Calculated properties

compound  space group  system  method  remark  result  lab value
Si2CN4  No. 41  (100) surface plane, 13.8 Å thick film  PBE0@PBE  -  calculated bandgap 5.88 eV  -
SnCuO2  No. 99  2D slab, 2 layers thick  PBE+D3(BJ)  doubtful  density of states N(E) averaged over approximately EF ± 0.2 eV 0.327 states/eV per atom  -
Cs6InAs3  No. 11  (010) surface plane, 6.5 Å thick film  PBE  -  nearest-neighbor distance averaged over all atoms 3.140 Å; slab thickness d between the centres of the outermost atoms 4.826 Å; minimum interatomic distance 2.602 Å  -
CaCu2O3  No. 59  -  PBE  -  average volume per atom 12.7 Å3/atom  -
WIrO4  No. 14  (001) surface plane, 5.2 Å thick film  r2SCAN  doubtful: it includes the strain energy of another functional's geometry  surface energy 0.92 J m⁻²  -
α-cristobalite silicon(IV) oxide  -  (100) surface plane, 7.6 Å thick film  HSE06  -  electron affinity (EA) 1.93 eV  SiO2 (amorphous): electron affinity 0.9 eV (298 K)
MnBiRu2O6  No. 146  -  PBEsol  doubtful: the average over energy may be far from the value at the Fermi level itself, and can even change the other way  density of states N(E) averaged over approximately EF ± 0.4 eV 0.530 states/eV per atom; electron spin polarization in an energy window around EF 38.42 %  -
K2AgVS4  No. 70  -  PBE  -  ΔHf -0.96 eV atom⁻¹  -